hexagonal ZrO [P-62m], In substituting for Zr (6-fold site), 1 in 18; PBEsol; substitution energy 4.1 eV
Sn2Ge2Si3C [Pm, monoclinic]; SevenNet-l3i5 (machine-learned potential); shear modulus (Hill average) 24.44 GPa; Young's modulus (Hill average) 65.40 GPa; highest zone-centre vibration of the computed cell 732.4 cm⁻¹; energy of mixing from Ge4Si3C and Sn4Si3C in the R3m structure 32.40 meV/atom; Poisson's ratio (Hill average) 0.338; longitudinal speed of sound in a polycrystal 4.699 km/s
SrTe2 [I4/mcm, tetragonal], (100) face, 13.8 Å slab; r²SCAN+SOC (remark: doubtful: it includes the strain energy of another functional's geometry); surface energy 0.4 J/m²
Ca3Sc3ZnS8 [R-3m, rhombohedral], N at the S position (6-fold site), 1/16 substitution; PET-OMAD-S (machine-learned potential); substitution energy 0.9 eV
TaPt8 [I4/mmm, tetragonal], (110) face, 11.8 Å slab; EAM (force field); surface energy 2.0 J/m²
Nb2Te3 [P21/m], (010) surface, 8.9 Å film; r²SCAN+D3(BJ)-ATM; work function 4.7 eV
Rb2CaSn2Se4 [C2/m, monoclinic], (010) face, 8.3 Å slab; PBEsol; ionization potential 4.3 eV
SnSi7C2 [Cm], neutral Li interstitial, 30-atom cell; r²SCAN+SOC; density of states within about 0.4 eV of the Fermi level 0.111 states/eV per atom
Ca6NiAs2 [P-62m, hexagonal]; HISS; calculated band gap 0.0 eV
Ru2Ge3 [P-4c2]; M06-2X; calculated widest gap near the Fermi level 2.788 eV; calculated gap between filled and empty levels 2.788 eV [measured: band gap = 0.34 eV (tetragonal (high-temperature), high-temperature phase, from resistivity, resistivity vs temperature)]
RuNi4Al5 [C2/m, monoclinic]; PBEsol; formation energy -0.7 eV per atom
Fe4CoAl, thin film exposing the (110) face, thickness ~8 Å, Ga replacing the outermost Al atoms; HSE06; work function 4.7 eV